Calculated properties

trigonal As1 Ga1 In2 N2 in P3m1; HSE06; ΔEf: -0.03 eV/atom
tetragonal Ga2 La1 Sc1 in P4/mmm, under uniaxial strain of -1% in the [001] direction; HISS; calculated bandgap energy: 0.00 eV
rhombohedral Bi2 Ca1 Zr1 in R3̄m, under uniaxial strain of +2.4% in the [11̄00] direction; PBEsol; calculated bandgap energy: 0.00 eV
Ba3Ti2S6 in I4/mmm, -0.5% biaxial strain in the (001) plane; r²SCAN; average DOS within approximately ±0.4 eV of the Fermi level: 0.534 states/eV per atom; spin polarisation of the electronic states near the Fermi level: 66.79 %; highest spin magnetic moment among all atomic sites: 0.589 μ_B
MgPd5 in Cmmm; rMS-RPBEl; average DOS within approximately ±0.2 eV of the Fermi level: 1.001 states/eV per atom
rhombohedral Al3 In4 P2 Sb5 in R3m, cell parameters taken from In₄Al₃As₂Sb₅; MACE-MPA-0 (machine-learned potential); lowest q = 0 optical phonon frequency ν_opt (minus sign if imaginary): 22.69 1/cm
trigonal C1 N1 Nb2 Ta2 in P3m1; optB86b-vdW; average DOS within approximately ±0.2 eV of the Fermi level: 0.390 states/eV per atom
cubic Ag1 Ni4 Zr1 in F4̄3m; r²SCAN; calculated bandgap energy: 0.00 eV